Calculated properties

crystal & system & functional & remark & vacuum-level shift on going from the negatively to the positively polarised face [eV] \\
\hline
unsupported 6-cation-layer (001) slab cleaved from ferroelectric o-Hf$_{0.5}$Zr$_{0.5}$O$_{2}$ (Pca21) & polar along c, alternating Hf/Zr cation planes, 26 Å² surface cell with 1 O per face exchanged for 2 Cl each, faces named after the polarization direction as cut & r2SCAN+rVV10 & not checked against measurements; the film left that phase as it relaxed, and what it became depends on the search & -0.19 \\